| Formula | Space group | System | Functional | Remark | Surface energy [J/m²] |
|---|---|---|---|---|---|
| Hf1 N4 Nb3 | Imm2 | (100) surface plane, film 4.5 angstroms in thickness | GGA-PBE | - | 2.38 |
| CrB4 | Immm | (110) surface, 7.2 Å film | SevenNet-0 (machine-learned potential) | - | 2.40 |
| Heusler TiCo2Mn | - | (110) surface plane, film 6.2 angstroms in thickness | PW91 | doubtful: it includes the strain energy of another functional's geometry | 2.18 |
| Ta1 W2 | Fmmm | (100) surface plane, film 4.8 angstroms in thickness | GGA-PBEsol | doubtful: the cells may differ in a second way, such as a distortion that only some of them made, so their differences needn't come from the stated change | 3.97 |